DFT results

According to r²SCAN, the Zr-Zn compound Zr3Zn5 (Cmcm) has a mean Bader charge on zirconium atoms of 1.41 e and a mean Bader charge on zinc atoms of -0.84 e.